DFT results

α-cristobalite SiO2(101) with 4.9 single silanols per nm², band of the symmetric Si-C stretch of CH3 bonded to Si (mixed with the symmetric Si-O stretch of O bonded to two Si; one mode per cell) at the reacting site before the step O-SiMe3* + Sn(NMe2)4 → O-Sn(NMe2)3* + SiMe3(NMe2) (earlier: SiMe3(NMe2) binds at O-H and loses NMe2 as HNMe2), 1.6 nm² cell | DFT (PBEsol) | average bond length for the stretching mode 1.864 angstrom
a-InGaZnO4 with 6.9 surface OH sites per nm², band of the Si-N stretch of NH bonded to C and Si (mixed with the rock of SiH2 bonded to N and O; one mode per cell) at the reacting site before the step O-H* + O-SiH2(NHtBu)* → (O)2SiH2* + tBuNH2 (earlier: SiH2(NHtBu)2 binds at O-H and loses NHtBu as tBuNH2), 1.2 nm² cell | r²SCAN+rVV10 (remark: one small patch, and a learned potential made the glass) | average bond length for the stretching mode 1.742 angstrom | Cartesian harmonic force constant k coupling the two atoms along their bond 18.2 eV/Å² | relative weight of the specified vibration in the band 19 %
fully passivated Si(100)-2×1 with one OH on each dimer atom along one side of the row and one H on each along the other, band of the Si-H stretch of SiH bonded to three Si (one mode per cell) at the reacting site after the step O-H* + O-HfCl3* → (O)2HfCl2* + HCl (earlier: HfCl4 binds at O-H and loses Cl as HCl), 1.2 nm² cell | r²SCAN+rVV10 (remark: the product may have lower forms) | average bond length for the stretching mode 1.494 angstrom | Cartesian harmonic force constant k coupling the two atoms along their bond 16.0 eV/Å²
Ru(0001) with no preadsorbed species, band of the symmetric Ru-O stretch of O bonded to C and three Ru (mixed with the motion of the slab's own bonds; skeletal bend at Ru bonded to O and 9 Ru; one mode per cell) at the reacting site before the step OMe* → H2C=O* + H* (earlier: OMe is adsorbed alone), 1.0 nm² cell | r²SCAN+rVV10 | average bond length for the stretching mode 2.148 angstrom | Cartesian harmonic force constant k coupling the two atoms along their bond 5.2 eV/Å² | relative weight of the specified vibration in the band 59 %
β-Si3N4(0001) surface terminated with 6.0 NH2 and 6.0 NH per nm², band of the Si-N stretch of NH bonded to Hf and Si (one mode per cell) at the reacting site after the step N-Hf(NH2)(NEtMe)2* + NH3 → N-Hf(NH2)2(NEtMe)* + HNEtMe (earlier: Hf(NEtMe)4 binds at N-H and loses NEtMe as HNEtMe, then NH3 replaces the grafted group's NEtMe with NH2, releasing HNEtMe), 1.5 nm² cell | rev-vdW-DF2 (remark: the product may have lower forms) | average bond length for the stretching mode 1.717 angstrom
Mo(110) with no preadsorbed species, band of the antisymmetric Mo-C stretch of C bonded to three Mo, O and W (the highest in wavenumber of 3 such; one mode per cell) at the reacting site after the step W(CO)6 → W(CO)5* + CO*, 1.1 nm² cell | DFT (PBEsol) (remark: the product may have lower forms) | average bond length for the stretching mode 2.155 angstrom
(0001)-oriented α-Al2O3 with a hydroxylated surface (15.3 bridging OH sites/nm²), band of the O-H stretch of hydrogen-bonded OH bonded to two Al (the higher in wavenumber of 2 such; one mode per cell) at the reacting site before the step O-H* + O-Hf(OH)3* → (O)2Hf(OH)2* + H2O (earlier: HfCl4 binds at O-H and loses Cl as HCl, then H2O replaces the grafted group's Cl with OH, releasing HCl (three times)), 1.4 nm² cell | r²SCAN+rVV10 | average bond length for the stretching mode 0.967 angstrom | Cartesian harmonic force constant k coupling the two atoms along their bond 46.7 eV/Å² | length of the H···O hydrogen bond 2.03 angstrom
bare Ir(111), band of the C-C stretch of CH bonded to two C and Ir (mixed with the bend of CH bonded to two C and Ir; the 2nd highest in wavenumber of 3 such; one mode per cell) at the reacting site after the step RuCp2 → Ru(C5H5)* + C5H5*, 1.0 nm² cell | rev-vdW-DF2 (remark: the product may have lower forms) | average bond length for the stretching mode 1.484 angstrom
hydroxylated monoclinic HfO2(-111), with 2.3 terminal OH and 2.3 bridging OH per nm², band of the symmetric C-H stretch of CH2 bonded to two C (mixed with the symmetric C-H stretch of CH3 bonded to C; one mode per cell) at the reacting site after the step O-H* + Si(nPr)Cl3 → O-Si(nPr)Cl2* + HCl, 1.3 nm² cell | r²SCAN+rVV10 (remark: the product may have lower forms) | average bond length for the stretching mode 1.096 angstrom | Cartesian harmonic force constant k coupling the two atoms along their bond 28.8 eV/Å² | relative weight of the specified vibration in the band 67 %